Simulation summary

[sX-LDA] AgSe2O5 [P-1], neutral O vacancy (site 5 of 5), 32-atom cell: net spin moment of the cell = 0.000 μB, largest spin moment on one atom = 0.364 μB